- Cr2O5 (Cmcm): r2SCAN mean spins with what they induce (Cr) 0.77 μB
- TlNiCrCl$_6$ (P312, no. 149): r²SCAN+U+rVV10 mean spins with what they induce (Ni) 2 μB, mean spins with what they induce (Cr) 3 μB